Simulation summary

YNi2Rh3 (Cmmm)
functional: rSCAN
remark: doubtful: the cell and its end members may not have kept one structure
excess enthalpy over a mechanical mixture of P6/mmm YNi5 and P6/mmm YRh5: 6.009 meV per atom